With r2SCAN, we obtain for half-Heusler MnPtSn (F-43m) a magnetic polarization J of 0.77 T, an absolute DOS spin polarization at EF of 26 % and a FM stabilisation energy against the most favourable competing order of 8 meV per magnetic atom. When it is measured, the saturation moment per atom is 1.17 μB (C1b).
Calculations on orthorhombic Fe₅Ni (Cmmm) with r2SCAN, from the optical spectrum yield a Drude plasma frequency of 6.42 eV.
With Boltzmann transport at a constant relaxation time (r2SCAN's bands fitted to HSE06's, with spin-orbit coupling), we obtain for trigonal YSc₂N₃ (P-3m1) (temperature: 300, bands: hse06, doping: 19) a S (p = 10¹⁹ cm⁻³, T = 300 K, constant τ) of 274 μV K⁻¹, a m*_cond (10¹⁹ holes/cm³, 300 K) of 0.50 m_e, a Fermi surface complexity factor at a hole concentration of 10¹⁹ cm⁻³ and 300 K of 2.1, a power factor S²σ at optimal hole doping at room temperature for a relaxation time of 10 fs of 9.4 μW/(cm K²), a (S²σ)_max for hole doping along the highest-PF axis (CRTA, τ = 10 fs, T = 300 K) of 9.7 μW/(cm K²) and a best-to-worst-axis S²σ ratio at room temperature, at the hole concentration that maximizes the best-axis S²σ of 1.1.
Calculations on the (11-20) surface plane of trigonal Ta₃Cr₈Al (P3m1) (treated as non-magnetic) with r2SCAN yield a γ_surf of 3.31 J/m^2.
With r2SCAN, we obtain for the (0001) surface plane of trigonal Li₄MgAu (P3m1) a γ_surf of 0.50 J/m^2.
With r2SCAN, we obtain for Ca4PdO6 (R-3c) a mass per unit volume of 4.33 g/cc, an E_compound − E_competing phases of -2 meV/atom and a cohesive energy Ec of 5.22 eV atom⁻¹.
Calculations on monoclinic HfTiO₄ (hafnium titanate) (P2/c) (treated as non-magnetic) with r2SCAN+U yield a mass per unit volume of 7.23 g/cc. In experiments on HfTiO4 (Pbcn), the density is 7.21 g/cm³.
With r2SCAN, we obtain for Ti2Nb3B6 (Cmmm) a heat of formation of -0.92 eV atom⁻¹.
Calculations on cubic Fe₃Ir (Fm-3m) with r2SCAN yield a heat of formation of -0.16 eV atom⁻¹.
With r2SCAN, we obtain for Zn2TeSe (P-4m2) a mass per unit volume of 5.47 g/cc, an E_compound − E_competing phases of 25 meV/atom and a cohesive energy Ec of 2.62 eV atom⁻¹.
With r2SCAN, we obtain for trigonal Cu₂Zn (P-3m1) a total magnetic moment per atom of 0.00 μB per atom.
With r2SCAN, we obtain for orthorhombic BaGe (barium monogermanide) (Cmcm) a mass per unit volume of 5.27 g/cc, an E_compound − E_competing phases of -30 meV/atom, a cohesive energy Ec of 3.67 eV atom⁻¹ and a DOS at the Fermi level of 0.23 per eV per atom.
With PBEsol, we obtain for BiPtSe (P213) a minimum eigenvalue of the electron-phonon resistivity tensor ρe-ph at room temperature of 43.13 μΩ·cm, a resistivity anisotropy ρ_max/ρ_min of 1.00, a ρph(77 K) from Ziman's resistivity formula of 8.70 μΩ·cm, a temperature coefficient of resistivity (TCR) due to electron-phonon scattering at room temperature of 0.347 % per K, an electron momentum relaxation time at room temperature (Drude model) of 9.1 fs and a Drude plasma frequency ωp from PBEsol of 3.53 eV.
Calculations on tetragonal Cu₂BeSiTe₄ (I-4) with a fit to the RPA's screening (on r2SCAN's bands) yield an inverse screening length of 1.21 Å⁻¹.
With r2SCAN, we obtain for Sc5Se6 (C2/m) a ρph(300 K) along the best-conducting direction (r2SCAN, SOC-corrected where applicable) of 30.12 μΩ·cm.
Calculations on Sr2Bi2O2S3 (C2/m) with r2SCAN yield a bulk modulus B of 49 GPa.